Calculated properties

r2SCAN+rVV10 run on clean Ru(0001) surface, band of the C-H stretch of CH3 bonded to N (the higher in wavenumber of 2 such; 2 modes per cell) at the reacting site before the step NMe2* → MeN=CH2* + H* (earlier: NMe2 is adsorbed alone), 1.0 nm² cell finished: bond length averaged over the stretching bonds = 1.098 Å, Cartesian harmonic force constant k coupling the two atoms along their bond = 28.4 eV/Å²
RPBE//r2SCAN+rVV10 run on Al(100) + 0.8 S/nm² (adsorbed on the bare surface), 1.27 nm² cell (remark: r2SCAN+rVV10 missed its lab check on level shifts) finished: electronic work function = 4.29 eV, Δφ vs. the unmodified surface = 0.05 eV
optB86b-vdW on r2SCAN geometries run on VN in P-6m2, Ag migration by the vacancy mechanism, on V's site, paired with a vacancy of V, rich limits set by the pure elements or spontaneous vacancies, ignoring other compounds (remark: the same calculation in r2SCAN missed its lab check; a structure wasn't relaxed in its final electronic state; diffusion in real samples may be far faster) finished: Q with thermal equilibrium vacancies (V-rich limit) = 7.03 eV, Q with thermal equilibrium vacancies (N-rich limit) = 4.30 eV
RPBE run on Ti on an interfacial Si site (coincidence interface, Si-terminated CoSi2(111) / Ru(0001)), one solute atom per 0.86 nm², matched at 7:13 surface cells, rotated by 5.2°, Ru strained by 2% and 2% (remark: the same calculation in r2SCAN missed its lab check; an idealized interface, with no sites tried inside the Ru; the conductor would break within itself first) finished: free-surface minus interface segregation energy per solute atom (Rice-Wang, negative = embrittling), with the solute on the CoSi2 fracture surface = 0.25 eV
HSE06 run on monoclinic HfO2 in P21/c, N on O's site next to Nb on Hf's site, charge +1, spin 1/2, on the O site with 3 Hf at a mean 2.08 Å, about C1 symmetry, nucleus: Nb with 6 O at 1.92 to 2.20 Å and 1 N at 2.01 Å, part of the defect, 2.01 Å from the atom with the most spin (remark: not checked against measurements; this charge is never the stable one; the sign means little, as η is near 1) finished: ⁹³Nb quadrupolar coupling constant (C_Q) = 52.7 MHz, η_Q = 0.90
HISS run on interstitial oxygen near the 4H-SiC(1-100)/SiO2 interface, 0.0 Å into the 4H-SiC from interface 2, bonded to 1 C + 1 Si at charge +1, bonded to 2 Si at charge -2, Fermi level at the VBM of 4H-SiC, against O2 molecules (remark: one site in one model; not checked against measurements) finished: defect formation energy in charge state +1 = -0.82 eV, defect formation energy in charge state 0 = -0.85 eV
r2SCAN run on alpha-quartz germanium dioxide in P3_121, #152, Y–H defect pair (Y_Ge–H_i), charge 0 (remark: such values missed their lab check) finished: initial-state O 1s core-level binding-energy shift relative to the perfect crystal (single atom 3.1 Å from the defect center, highest value among 3 inequivalent sites at that distance) = 0.36 eV, initial-state O 1s core-level shift ΔE_B with respect to the perfect crystal for the atom at 3.2 Å from the defect centre = -0.06 eV, initial-state Ge 2p core-level shift ΔE_B with respect to the perfect crystal for the atom at 3.2 Å from the defect centre = -0.53 eV, initial-state O 1s core-level shift ΔE_B with respect to the perfect crystal for the atom at 3.5 Å from the defect centre = 0.05 eV, initial-state Ge 2p core-level shift ΔE_B with respect to the perfect crystal for the atom at 3.6 Å from the defect centre = -0.50 eV, initial-state O 1s core-level shift ΔE_B with respect to the perfect crystal for the atom at 3.7 Å from the defect centre = 0.22 eV
rev-vdW-DF2 run on cyclopentadienyl(cyclo[CH2CH2CHCHCH2CHCHCH])Ir fragment on Ir(100) (remark: this method missed its lab check; an adsorbate's ring lies on the surface, and has nearly left its metal) finished: formation energy (reference species: Ir(s), CH4(g), H2(g)) = 9.88 eV
r2SCAN on HSE06 geometries run on HfZrO4 (HZO) in Pc, #7, Al–Y defect pair (Al_Hf–Y_Hf), polar orthorhombic phase, Hf and Zr in alternate (001) planes, charge -1, spin 1/2, about C1 symmetry, nucleus: Zr with 7 O at 2.02 to 2.33 Å, 2.33 Å from the atom with the most spin (remark: this charge is never the stable one; the isotropic part is numerically unsure by about 3 MHz; the isotropic part lacks core polarization; in a test radical the isotropic part was over 25% off the all-electron value) finished: a_iso(⁹¹Zr) = 4.42 MHz
r2SCAN-D4/SMD//B3LYP-D4 run on the aqueous oxidation of the Si-Ge bond of SiH(GeH3)(SiH3)-GeH3 (a cluster model of SiGe) by peracetic acid, 3 further explicit waters, etchant at 1 mol/L, an alternative to the lowest path found, multistep oxidation (remark: this method missed its lab check; rough, as a constrained structure stands in for a saddle; ωB97M-V's barriers for Ge and SiGe are far above those from measured etch rates) finished: largest free energy barrier at 25 °C measured from the reactants or any preceding minimum = 80.3 kJ/mol
r2SCAN + T-matrix and Boltzmann transport run on 3C-silicon carbide, Si-site Fe, charge +2, 2 unpaired electrons, no free-carrier scattering, 1e20 defects/cm³ (remark: this method missed its lab check on dopants that give free carriers; the defect's scattering is probably a little low; leaves out scattering by the defect's spin or reorientation; may not be converged in the phonon mesh) finished: relative decrease in lattice thermal conductivity κ_L at room temperature = 47 %, increase in thermal resistivity at room temperature = 1.8 m K/kW
r2SCAN on r2SCAN+rVV10 geometries run on silicon-rich amorphous SiN:H containing 13 at.% hydrogen (modeled as Si52N56H16), reaction Si-H + HCl → Si-Cl + H2 of one molecule with one Si-H bond, at one 1.49 Å bond picked as typical, with the attacked Si bonded to 1 H, 1 N and 2 Si, and the leaving H to 1 Si (remark: the same calculation in r2SCAN+rVV10 missed its lab check on reaction energies; the glass is a bond-switching model) finished: energy change on reaction (starting from the free gas and the empty glass, by-product lost to the gas phase, negative if energetically favoured) = -0.04 eV
HSE06 run on interstitial O near the interface of amorphous HfO2 on amorphous InGaZnO4, 0.0 Å into the amorphous HfO2 from interface 1, bonded to 2 O at charge +2, bonded to 1 Ga + 1 Hf + 1 Zn at charge -2 (remark: one site in one model; includes a wider rearrangement of the stack; the defect moves or rebonds away from this site; this method missed its lab check) finished: Fermi level above the amorphous InGaZnO4 VBM at which charge states +1 and 0 have equal formation energy = 1.11 eV, separation between the amorphous InGaZnO4 conduction-band edge and the +1/0 trap level, E_C − E_t = 1.52 eV, Fermi level above the amorphous HfO2 VBM at which charge states +1 and 0 have equal formation energy = 0.84 eV, separation between the amorphous HfO2 conduction-band edge and the +1/0 trap level, E_C − E_t = 4.71 eV
r2SCAN+rVV10 run on 3-atom nickel cluster adsorbed on the α-cristobalite SiO2(101) surface bearing 2.4 trimethylsiloxy and 2.4 OH groups per nm² (remark: this method missed its lab check; reactions weren't searched for, so a lower one may exist) finished: ΔE (surface-bond-breaking vs lowest-energy intact configuration) = -0.19 eV
HSE06 run on diamond cubic silicon in Fd-3m, #227, S–Te defect pair (S_Si–Te_Si), charge +1, spin 1/2, about Cs symmetry, nucleus: Si with 4 Si at 2.35 to 2.37 Å, 5.87 Å from the atom with the most spin, mean of 2 alike (remark: probably depends on the cell's size; sensitive to the k-mesh) finished: ∫(ρ↑ − ρ↓) dV over the atom's Voronoi cell = 0.009 electrons, s-orbital spin population in the atom's PAW sphere = 0.002 electrons, p-orbital spin population in the atom's PAW sphere = 0.001 electrons
r2SCAN run on bulk InP (F-43m) in which 3.12% of the indium sites are occupied by hafnium (impurity density 6.1×10²⁰ cm⁻³), periodic array of neutral dopants, at the undoped r2SCAN+rVV10 lattice, no spin-orbit coupling (remark: not checked against measurements; dopant states pin the Fermi level, so the carrier count is an estimate) finished: total magnetization per dopant atom = 0.90 μB, local magnetic moment of Hf = 0.37 μB, magnetic moment on the atoms neighboring Hf = -0.02 μB
rev-vdW-DF2 run on the reaction 1/2 Ni(s) + CH3CH2I(g) → 1/2 NiI2(s) + 3/4 C(s) + 5/4 CH4(g) (remark: not checked against measurements) finished: reaction energy from total electronic energies = -1.06 eV, reaction free energy at 200 °C with each gas at 1 bar = -1.09 eV, reaction free energy at 300 °C with each gas at 1 bar = -1.09 eV, reaction free energy at 400 °C with each gas at 1 bar = -1.08 eV
LDA on r2SCAN+rVV10 geometries run on free-standing TiO2(110) thin film (rutile, P42/mnm, 6 cation layers), 2×1 cell, bare, doped with 1 Ta for Ti and 1 N for O per 38 Å² cell, dopants in the outermost cation layer (remark: the same calculation in r2SCAN+rVV10 missed its lab check) finished: segregation energy from the film center, negative if favorable = -0.423 eV per Ta
HISS run on single F-for-O substitution in an amorphous oxide with cation composition In:Ga:Zn = 2:3:1, at an O site originally bonded to Ga at 1.91 Å, Zn at 1.95 Å, Zn at 1.98 Å, In at 2.20 Å, Fermi level at the conduction band minimum, against ½F2 and ½O2 (remark: a learned potential made the glass; not checked against measurements; one site in one model; a lower form of another sort isn't counted) finished: formation energy in charge state +1 = -0.15 eV
HSE06 on r2SCAN+rVV10 geometries run on Cl-doped 2H-MoS2 (P63/mmc, 6.25% of S sites substituted, 2.3×10²¹ cm⁻³), bulk layered crystal, periodic array of neutral dopants, at the undoped r2SCAN+rVV10 lattice, site symmetry 3m, no spin-orbit coupling (remark: not checked against measurements; another form is close in energy, and other methods may prefer it; one dopant per cell can't show mixed charge states) finished: n/N_D = 1
HSE06+D3(BJ)//r2SCAN+rVV10 run on Re6 adsorbed on single-layer 1T-PtSe2, lowest form found, unreacted with the surface (remark: the same calculation in r2SCAN+rVV10 missed its lab check; rests on an intact structure that is metastable against reacting with the surface) finished: per-atom dissociation energy of the supported cluster into isolated adatoms = 2.90 eV, energy released per atom on forming the adsorbed cluster from free gas-phase atoms (positive if exothermic) = 4.70 eV
LDA on PBEsol geometries run on CoAl (cobalt aluminide) in Pm-3m, #221, oxygen atoms inserted at random interstitial positions, 11.8 per 100 lattice sites, begun with parallel moments (remark: the interstitials may not be on their most stable site; not fully relaxed) finished: site-averaged absolute magnetic moment = 0.01 μB, max. abs. site magnetic moment = 0.61 μB
HSE06 run on B1 magnesium oxide, Mg-site Re, in its lowest form at each charge (remark: the supercell may bias an open shell's anisotropy; not checked against measurements) finished: (dE_f/dε_∥)_min over orientations, (001) biaxial strain, tension positive, q = +1, E_F = E_VBM = -68 meV/%, (dE_f/dε_∥)_max over orientations, (001) biaxial strain, tension positive, q = +1, E_F = E_VBM = -40 meV/%, strain derivative of the defect formation energy for uniaxial stress along [110] (tensile strain positive), charge state +1, E_F at the VBM, minimum over defect orientations = -33 meV/%, formation energy change per unit tensile strain under [110] uniaxial stress, highest value over orientations, q = +1, E_F at the valence band maximum = -19 meV/%
r2SCAN+rVV10 run on bare TiSi2 (001) substrate (C54 phase), C atom (in C3H8N; bonded to 3 H and N) of reacted Ti(NEtMe)4 (split into C9H24N3Ti (on Si and Ti) and C3H8N (on Ti)), coverage 0.64 per nm² (remark: the thin slab distorts; the surface is metastable, as it has a lower form; other products may be lower) finished: length of the shortest carbon–hydrogen bond = 1.09 Å, longest C-H bond distance = 1.10 Å, bonded C–N distance = 1.45 Å, Δz above the uppermost heavy atom of the adsorbate-free surface = 2.6 Å
r2SCAN+rVV10 run on polar orthorhombic (Pca21) Hf0.5Zr0.5O2 with S on 1.56% of the anion sites, stress-free, one quasi-random Hf16Zr16O63S cell, uniform polarization reversal with the polar and spacer layers swapping roles (remark: this method missed its lab check; another path to the same state is lower; real films switch at far lower fields) finished: intrinsic coercive field from the maximum slope of the switching path, forward = 13.7 MV/cm, E_c,int from the path's maximum slope, backward direction = 11.5 MV/cm
RPBE//r2SCAN+rVV10 run on CuCl (bulk) in F-43m, etch reaction CuCl(s) + N2H4(g) → CuCl(N2H4)(g) (remark: only r2SCAN+rVV10 has a lab check's verdict) finished: overall reaction energy per atom removed = -0.25 eV
r2SCAN with half a core hole run on amorphous In-Ga-O with In:Ga = 1:2, O atom (neighbours Ga at 1.90 Å (which has 4 O), In at 2.08 Å (7 O), In at 2.25 Å (6 O), In at 2.28 Å (6 O)), defect-free, quenched sample 7, 1 eV broadening, energy scale calibrated to ZnO's measured peak (remark: such values missed their lab check; a learned potential made the glass) finished: onset energy of the oxygen K-edge NEXAFS spectrum at the 0.25 Mb level = 532.66 eV, intensity-weighted mean energy of the O K-edge absorption (528–548 eV) = 538.62 eV, position of the 1st of 2 absorption peaks at the O K edge = 534.1 eV, E_peak (O K-edge XAS, 2nd of 2 peaks) = 537.2 eV
harmonic transition-state theory on r2SCAN+rVV10//rev-vdW-DF2 run on surface reaction SiH3Cl_ad → SiH2Cl_ad + H_ad on Si-terminated WSi2(112) (tetragonal phase) in the presence of 8.0 coadsorbed Cl per nm², 1.24 nm² cell (remark: the same calculation in rev-vdW-DF2 missed its lab check on clean surfaces' barriers; the layer has a lower arrangement that the search missed; the surface itself rearranges; the layer rearranges into a higher form than its reference, and a lower one may exist; may include a further rebuilding of the surface) finished: log10(reaction probability per collision from the gas) at 300 °C, site blocking by the layer ignored = -14.0
rev-vdW-DF2 run on CH3Br adsorbate on D0₂₃-type ZrAl3(110), Al termination finished: ΔZPVE on adsorption = 0.01 eV, net adsorbate charge (Bader partitioning of the electron density) = -0.06 e, work-function difference between the surface with and without the adsorbate, one adsorbate per 1.47 nm² = -0.40 eV, largest harmonic frequency of the adsorbed species = 3108 cm⁻¹
binary-encounter-Bethe (BEB) theory on G0W0 levels//ωB97X-D3(BJ) run on gaseous TaCl4(NHtBu), name: (tert-butylamido)tetrachlorotantalum (remark: not checked against measurements) finished: ionization rate constant K_iz for Maxwellian electrons at T_e = 2 eV = 5.9e-16 m³/s, ionization rate constant K_iz for Maxwellian electrons at T_e = 3 eV = 5.7e-15 m³/s, ionization rate constant K_iz for Maxwellian electrons at T_e = 5 eV = 4.1e-14 m³/s, ionization rate constant K_iz for Maxwellian electrons at T_e = 10 eV = 2.2e-13 m³/s
harmonic transition-state theory on rev-vdW-DF2 run on the reaction CNH* → NH* + C* on Pt(111) (remark: this method missed its lab check on barriers; the saddle has no imaginary mode on a rigid slab; a much lower path may exist) finished: decadic logarithm of the forward rate coefficient in s⁻¹ at 200 °C = -8.9, decadic logarithm of the forward rate coefficient in s⁻¹ at 300 °C = -5.4, decadic logarithm of the forward rate coefficient in s⁻¹ at 400 °C = -2.9, log10 of the reverse reaction rate per site in s⁻¹ at unit coverages and 300 °C = -3.0
ωB97M-V//r2SCAN+rVV10 run on GaMe3 adsorbed on bare monoclinic WO3(001), coverage 0.92 per nm², intact (remark: not checked against measurements; at best metastable, as a reacted form is lower in r2SCAN+rVV10) finished: adsorption energy E_ads (negative = exothermic) = -0.80 eV